{"compound": "4H-silicon carbide", "system": "hydrogen at an interstitial site complexed with a silicon-on-carbon antisite defect, lowest-energy configuration for each charge state", "method": "HSE06", "remark": "not checked against measurements", "CTL (+1/-1) referenced to the valence band edge, cell volume changed hydrostatically by -1.5% [eV]": 1.871, "CTL (+1/-1) referenced to the valence band edge, cell volume changed hydrostatically by +1.5% [eV]": 1.815, "ε(+1/-1) − E_VBM at -2% biaxial (001) strain [eV]": 1.820, "ε(+1/-1) − E_VBM at +2% biaxial (001) strain [eV]": 1.693, "CTL (+1/-1) from the valence band edge at -1% strain, [100] uniaxial loading, most favourable orientation [eV]": 1.787, "CTL (+1/-1) from the valence band edge at +1% strain, [100] uniaxial loading, most favourable orientation [eV]": 1.794}
{"compound": "HfZrO4", "space_group": "Pc", "system": "Ga on Hf's site next to Ta on Hf's site, an ordered alloy, in its lowest form at each charge", "method": "HSE06", "remark": "the supercell may bias an open shell's anisotropy; its two charges lie on unlike sites or axes; not checked against measurements", "CTL (-1/-2) referenced to the valence band edge, cell volume changed hydrostatically by -1.5% [eV]": 5.285, "CTL (-1/-2) referenced to the valence band edge, cell volume changed hydrostatically by +1.5% [eV]": 5.030, "ε(-1/-2) − E_VBM at -2% biaxial (001) strain [eV]": 5.612, "(-1/-2) charge transition level above the VBM at -1% strain under uniaxial stress along [100] [eV]": 5.261, "(-1/-2) charge transition level above the VBM at +1% strain under uniaxial stress along [100] [eV]": 5.059}
{"compound": "α-alumina", "space_group": "#167", "system": "fluorine atom occupying an oxygen lattice site complexed with a chlorine atom occupying an oxygen lattice site, lowest-energy configuration for each charge state", "method": "HSE06", "remark": "its two charges lie on unlike sites or axes; not checked against measurements", "CTL (0/-2) referenced to the valence band edge, cell volume changed hydrostatically by -1.5% [eV]": 7.723, "CTL (0/-2) referenced to the valence band edge, cell volume changed hydrostatically by +1.5% [eV]": 7.499, "ε(0/-2) − E_VBM at -2% biaxial (001) strain [eV]": 7.808, "ε(0/-2) − E_VBM at +2% biaxial (001) strain [eV]": 7.130, "CTL (0/-2) from the valence band edge at -1% strain, [100] uniaxial loading, most favourable orientation [eV]": 7.615, "CTL (0/-2) from the valence band edge at +1% strain, [100] uniaxial loading, most favourable orientation [eV]": 7.510}
{"compound": "cubic yttrium oxide", "space_group": "#206", "system": "oxygen self-interstitial complexed with a silicon atom occupying an yttrium lattice site, lowest-energy configuration for each charge state", "method": "HSE06", "remark": "the pair may not be bound; not checked against measurements", "CTL (-1/-3) referenced to the valence band edge, cell volume changed hydrostatically by -1.5% [eV]": 5.329, "CTL (-1/-3) referenced to the valence band edge, cell volume changed hydrostatically by +1.5% [eV]": 5.241, "(-1/-3) transition level above the valence band maximum under -2% biaxial (001) in-plane strain, for the lowest-energy orientation [eV]": 5.309, "(-1/-3) transition level above the valence band maximum under +2% biaxial (001) in-plane strain, for the lowest-energy orientation [eV]": 5.138, "CTL (-1/-3) from the valence band edge at -1% strain, [110] uniaxial loading, most favourable orientation [eV]": 5.304, "CTL (-1/-3) from the valence band edge at +1% strain, [110] uniaxial loading, most favourable orientation [eV]": 5.269}
{"compound": "zinc-blende gallium arsenide", "system": "technetium atom occupying a gallium lattice site, lowest-energy configuration for each charge state", "method": "HSE06", "remark": "a doubtful electronic state", "CTL (+1/0) referenced to the valence band edge, cell volume changed hydrostatically by -1.5% [eV]": 0.132, "CTL (+1/0) referenced to the valence band edge, cell volume changed hydrostatically by +1.5% [eV]": 0.164, "ε(+1/0) − E_VBM at -2% biaxial (001) strain [eV]": 0.063, "ε(+1/0) − E_VBM at +2% biaxial (001) strain [eV]": 0.046, "(+1/0) charge transition level above the VBM at -1% strain under uniaxial stress along [110] [eV]": 0.087, "(+1/0) charge transition level above the VBM at +1% strain under uniaxial stress along [110] [eV]": 0.118}
{"compound": "β-Ga2O3", "space_group": "C2/m", "system": "Cl on O's site next to Mg on Ga's site, in its lowest form at each charge", "method": "HSE06", "remark": "the supercell may bias an open shell's anisotropy; not checked against measurements", "CTL (+1/0) referenced to the valence band edge, cell volume changed hydrostatically by -1.5% [eV]": 0.467, "CTL (+1/0) referenced to the valence band edge, cell volume changed hydrostatically by +1.5% [eV]": 0.517, "ε(+1/0) − E_VBM at -2% biaxial (001) strain [eV]": 0.466, "ε(+1/0) − E_VBM at +2% biaxial (001) strain [eV]": 0.411, "(+1/0) charge transition level above the VBM at -1% strain under uniaxial stress along [100] [eV]": 0.495, "(+1/0) charge transition level above the VBM at +1% strain under uniaxial stress along [100] [eV]": 0.486}
{"compound": "rock-salt magnesium oxide", "system": "gallium atom occupying a magnesium lattice site complexed with a fluorine atom occupying an oxygen lattice site, lowest-energy configuration for each charge state", "method": "HSE06", "remark": "the pair may not be bound; not checked against measurements", "CTL (+2/0) referenced to the valence band edge, cell volume changed hydrostatically by -1.5% [eV]": 4.768, "CTL (+2/0) referenced to the valence band edge, cell volume changed hydrostatically by +1.5% [eV]": 4.635, "(+2/0) transition level above the valence band maximum under -2% biaxial (001) in-plane strain, for the lowest-energy orientation [eV]": 4.791, "(+2/0) transition level above the valence band maximum under +2% biaxial (001) in-plane strain, for the lowest-energy orientation [eV]": 4.566, "CTL (+2/0) from the valence band edge at -1% strain, [110] uniaxial loading, most favourable orientation [eV]": 4.702, "CTL (+2/0) from the valence band edge at +1% strain, [110] uniaxial loading, most favourable orientation [eV]": 4.629}